Simulation summary

Fe2SSe (space group P4mm), sheet, 4 layers | LDA (remark: doubtful) | D(E) averaged from about 0.2 eV below to about 0.2 eV above EF: 0.629 states/eV per atom
TaVO5 (space group P21/m, #11), (010) slab, t_film = 7.5 Å | PBE | E_vac − E_VBM: 6.66 eV
ordered In0.5Ga0.5P (space group P3m1, #156), neutral P vacancy (site 6 of 6), 36-site supercell, all Δμ = 0 relative to the elemental phases | PBE (remark: doubtful) | E_form: 2.06 eV
Li2GaPTe, (110) film, about 10 Å thick (on the ordered crystal's own axes), with Ag for the outermost Li | revPBE | workfunction: 4.58 eV
ordered Li0.5Na0.5AgO (space group C2/c, #15), Co replacing Li, 1 in every 4 substituted | RPBE (remark: doubtful: the moment doesn't fit the electron count, so bands are partly filled on this k-mesh) | calculated max. energy gap near EF: 0.322 eV | calculated HOMO-LUMO gap: 0.000 eV
Mg2AsI (space group R3m, #160), (11-20) slab, t_film = 8.8 Å | PBEsol | CBM depth below vacuum: 3.79 eV
ordered In0.5Al0.5P0.5As0.5 (space group Pm, #6) | B3LYP | calculated VBM–CBM gap: 2.17 eV
pyrite-type copper disulfide | LDA | D(E) averaged from about 0.4 eV below to about 0.4 eV above EF: 0.498 states/eV per atom